Simulation summary

Calculations on an O atom (bonded to 1 In and 2 Ga; 3.32 Å from the defect) at an O vacancy (charge 0; the missing O was bonded to 2 In and 1 Zn; nearest metals In at 1.7 Å, In at 2.0 Å, Zn at 2.6 Å, Ga at 3.4 Å and Ga at 3.7 Å) in amorphous-phase InGaZnO₄ with r2SCAN meta-GGA (remark: not checked against measurements; a learned potential made the glass; with the core hole its sign may differ) yield an initial-state O 1s binding-energy shift (relative to its element's mean in the defect-free film) of 0.22 eV and an initial-state O 1s binding-energy shift (relative to the same atom without the defect) of 0.09 eV.